Task: estimate the HSE06@PBE result for Rb₄PdPtC₄(010) (C2/m) (5.3 Å slab).
Answer: calculated band gap E_g 1.46 eV

Task: estimate the PBE result for Nb2Ti2C3N (I4/mmm) (remark: doubtful: it includes the strain energy of another functional's geometry).
Answer: formation energy per atom -1.02 eV atom⁻¹